First-principles data

When hexagonal La$_2$MgC (P6$_3$/mmc) is calculated with r2SCAN meta-GGA, the energy of formation is -0.11 eV/atom.
When WAs2O8 (C2/m) is calculated with r²SCAN+rVV10, the mean Bader basin volume (W) is 8.9 Å³, the mean Bader basin volume (As) is 7.6 Å³ and the mean Bader basin volume (O) is 15.0 Å³.
When orthorhombic SrCeAgSe$_3$ (Cmcm) is calculated with r²SCAN+rVV10, the electrons per atom (filled shells, Ag 4d) is 9.8, the band centre from the valence band top (filled shells, Ag 4d) is -4.83 eV, the electrons per atom (filled shells, Ce 5d) is 1.9, the electrons per atom (filled shells, Ce 4f) is 1.3, the band centre from the valence band top (filled shells, Ce 4f) is -0.22 eV and the electrons per atom (filled shells, Se 4p) is 4.9.
We ran HSE06 hybrid DFT on monoclinic LiAc$_2$TcO$_6$ (P2$_1$/c) and found that its calculated least direct gap is 1.66 eV.